Simulation summary

ZrMo2O8 in C2/m, wavelength: 589 | HSE06 with independent particles, at long wavelengths | zero-frequency refractive index n(0) from HSE06 bands in the IPA 1.97 | long-wavelength birefringence in the independent-particle approximation with HSE06 bands 0.058
Al₁₆C₈S₇Te in I4̄, #82, wavelength: 500 | HSE06 with independent particles, at long wavelengths | zero-frequency refractive index n(0) from HSE06 bands in the IPA 2.43 | long-wavelength birefringence in the independent-particle approximation with HSE06 bands 0.061